First-principles data

GGA-PBEsol run on NbW3Te8 (Pm) finished: density of states within about 0.4 eV of the Fermi level = 0.347 states/eV per atom
SevenNet-l3i5 (machine-learned potential) run on TiInO3 (R3c) finished: lowest optical phonon at the zone centre (negative if imaginary) = -145.5 cm⁻¹
GGA-PBEsol run on B2 TiCo (Pm-3m, #221) finished: net magnetic moment = 0.39 μB per atom
PBE+D3(BJ) run on hexagonal ReSTe (P6_3mc, #186) finished: density = 9.655 g/cm³, mean distance to the nearest neighbour = 2.498 Å, lattice constant a = 3.236 Å, lattice constant c = 13.12 Å, mean distance from the Re site to its 6 nearest neighbours = 2.570 Å
PET-OMat-S (machine-learned potential) run on TiV2RuO6 (R3) finished: lowest optical phonon at the zone centre (negative if imaginary) = 77.06 cm⁻¹
optB88-vdW run on Ti3HfCN3 (R3m), +2% biaxial strain in the (0001) plane finished: volume = 10.6 Å³ per atom
revPBE run on orthorhombic Li2TeO4 (Cmcm, #63) finished: mean electron effective mass = 0.58 electron masses
HSE run on ordered WS1.5Se0.5, two-dimensional crystal finished: computed band gap = 2.39 eV
GGA-PBEsol run on monoclinic Na3AlP2 (C2/c, #15) (remark: doubtful: it relaxed to a cell whose proportions differ from the given one's by over 8%) finished: computed smallest direct gap = 1.581 eV
r²SCAN run on rhombohedral Na2CdSe2O6 (R-3m, #166) (remark: doubtful: it includes the strain energy of another functional's geometry) finished: formation energy = -1.33 eV per atom
LDA (VWN) run on orthorhombic ZrTi2TaVN5 (Imm2, #44) finished: density of states within about 0.2 eV of the Fermi level = 0.572 states/eV per atom, spin polarisation near the Fermi level = 9.99 %, largest spin moment on one atom = 0.409 μB
LDA run on 2H-MoTe2 (P6_3/mmc, #194), -1% isotropic strain within the (0001) plane finished: energy relative to the unstrained cell = 2.627 meV/atom, mean in-plane stress, positive in tension = -1.721 GPa